r²SCAN+rVV10 predicts that an yttrium dopant on a hafnium site (Y_Hf) (site 2 of 2) in Hf-Pt-Ni compound Hf2Pt3Ni3 (P63/mmc) (1/12 substitution) has a substitution energy E_sub of 0.6 eV.
PET-OMAD-S (machine-learned potential) gives a selenium dopant on an arsenic site (Se_As) (site 2 of 3) in AlGa3As3Sb (R3m) (1/12 substitution) a substitution energy E_sub of -0.2 eV.
r2SCAN meta-GGA gives an aluminum dopant on a germanium site (Al_Ge) (site 2 of 3) in TiGe3O8 (Pmmm) (1/9 substitution) a substitution energy E_sub of -1.9 eV.
PET-OMAD-S (machine-learned potential) gives a bismuth dopant on a tin site (Bi_Sn) in Y-Zn-Sn compound YZnSn (P63/mmc) (1/12 substitution) a substitution energy E_sub of 0.5 eV.
DFT (PBEsol) predicts that a magnesium dopant on a titanium site (Mg_Ti) (site 1 of 3) in ZrTi3Pt4Si4 (zirconium titanium platinum silicide) (Pm) (1/6 substitution) has a substitution energy E_sub of 1.4 eV.
GAM predicts that a bismuth dopant on a tin site (Bi_Sn) in SnWO5 (tin tungsten oxide) (C2) (1/4 substitution) (remark: doubtful: it includes the strain energy of another functional's geometry) has a substitution energy E_sub of 2.3 eV.
SOGGA gives a gold dopant on a germanium site (Au_Ge) in ilmenite-type zinc metagermanate (1/8 substitution) (remark: doubtful: it includes the strain energy of another functional's geometry) a substitution energy E_sub of 6.5 eV.
PET-OMat-S (machine-learned potential) gives an indium dopant on a silver site (In_Ag) in Mo-Co-Ag compound Mo6CoAg (Pm-3) (1/4 substitution) a substitution energy E_sub of -0.6 eV.
PBEsol+D3(BJ) gives a tin dopant on an arsenic site (Sn_As) (site 1 of 2) in Ga4As3Sb (Pmm2) (1/12 substitution) (remark: doubtful: it includes the strain energy of another functional's geometry) a substitution energy E_sub of 1.0 eV.
HSE06 hybrid DFT predicts that Ru substituting for Co in TaCoAl5 (P4/mmm) (1 in 4) has a substitution energy E_sub of -1.2 eV.
SOGGA11 gives I substituting for Se in Cu3AsSe4 (I-42m) (1 in 16) (remark: doubtful: it includes the strain energy of another functional's geometry) a substitution energy E_sub of 0.5 eV.
DFT (PBEsol) gives an iridium dopant on a germanium site (Ir_Ge) in Ge2N2O (Cm) (1/12 substitution) (remark: doubtful: it relaxed to a cell whose proportions differ from the given one's by over 8%) a substitution energy E_sub of 5.0 eV.
PET-OMat-S (machine-learned potential) gives Ag substituting for Pt (next to 2 Co, 4 Fe, 2 Ni and 4 Pt) in Fe4Co2Pt5Ni5 (Amm2) (1 in 10) a substitution energy E_sub of 1.2 eV.
vdW-DF2 gives Zn substituting for Mg in Mg2Sc6CO (Fm-3m) (1 in 6) a substitution energy E_sub of -0.6 eV.
HSE06 hybrid DFT predicts that a selenium dopant on a sulfur site (Se_S) in LiCNS (Pnma) (1/16 substitution) has a substitution energy E_sub of 0.5 eV.
r2SCAN meta-GGA predicts that a nickel dopant on a rhodium site (Ni_Rh) in cubic Laves phase Rh2La (1/16 substitution) has a substitution energy E_sub of 0.4 eV.
r²SCAN+D3(BJ) predicts that a bismuth dopant on a selenium site (Bi_Se) (site 1 of 2) in 3R-niobium diselenide (R3m) (1/32 substitution) (remark: doubtful: the cells may differ in a second way, such as a distortion that only some of them made, so their differences needn't come from the stated change) has a substitution energy E_sub of 1.7 eV.
DFT (PBEsol) predicts that a beryllium dopant on an aluminum site (Be_Al) in AlGa3PAs3 (Pc) (1/4 substitution) has a substitution energy E_sub of 0.7 eV.
MACE-MPA-0 (machine-learned potential) gives a tantalum dopant on a scandium site (Ta_Sc) (next to 2 Hf, 9 Sc and 1 Zr) in Sc-Hf-Zr compound Sc8Hf2Zr (P-1) (1/24 substitution) a substitution energy E_sub of 0.4 eV.
DFT (PBEsol) gives a cadmium dopant on a silicon site (Cd_Si) in fluorite-type nickel disilicide (1/32 substitution) (remark: doubtful) a substitution energy E_sub of 0.7 eV.
SevenNet-l3i5 (machine-learned potential) predicts that Zn substituting for Au in Pd2AuGa2 (P4/mbm) (1 in 6) has a substitution energy E_sub of 0.0 eV.
AM05 gives a niobium dopant on an indium site (Nb_In) in delafossite copper indium oxide (1/7 substitution) (remark: doubtful) a substitution energy E_sub of -1.2 eV.
r2SCAN meta-GGA predicts that an aluminum dopant on a gallium site (Al_Ga) (next to 4 N) in Ga2NP (R3m) (1/16 substitution) has a substitution energy E_sub of -1.6 eV.
DFT (PBEsol) predicts that a cadmium dopant on a gallium site (Cd_Ga) (site 1 of 3) in Fe-Ga compound FeGa (R-3m) (1/13 substitution) has a substitution energy E_sub of 2.4 eV.
HSE06 hybrid DFT predicts that Zr substituting for Ta (next to 10 Co and 2 Rh) in Ta3RhCo8 (P2/m) (1 in 6) has a substitution energy E_sub of 0.1 eV.
HSE06 hybrid DFT gives an aluminum dopant on a niobium site (Al_Nb) in L12 Ir3Nb (1/8 substitution) (remark: doubtful) a substitution energy E_sub of 0.7 eV.
r2SCAN meta-GGA predicts that a rhodium dopant on a titanium site (Rh_Ti) in Sn2TiO4 (tin titanium oxide) (P42/mbc) (1/4 substitution) has a substitution energy E_sub of 7.2 eV.
SOGGA predicts that an antimony dopant on a cadmium site (Sb_Cd) in Cs2MgCdP2 (cesium magnesium cadmium phosphide) (P-4m2) (1/8 substitution) has a substitution energy E_sub of 1.8 eV.
DFT (PBEsol) predicts that an aluminum dopant on a tin site (Al_Sn) (site 1 of 4) in SnGe (tin germanide) (R3m) (1/16 substitution) has a substitution energy E_sub of 0.1 eV.
PET-MAD-S 1.6 (machine-learned potential) predicts that an yttrium dopant on a lanthanum site (Y_La) in Ca-La-Pd-Cu compound CaLaPdCu (Amm2) (1/6 substitution) has a substitution energy E_sub of 0.0 eV.
PET-MAD-S 1.6 (machine-learned potential) predicts that a gallium dopant on a tin site (Ga_Sn) in SnGe4 (tin germanide) (I41/a) (1/6 substitution) has a substitution energy E_sub of -0.4 eV.
mBEEF predicts that a gold dopant on an indium site (Au_In) in indium(III) antimonide (InSb) (P3m1) (1/18 substitution) (remark: doubtful: it includes the strain energy of another functional's geometry) has a substitution energy E_sub of 0.7 eV.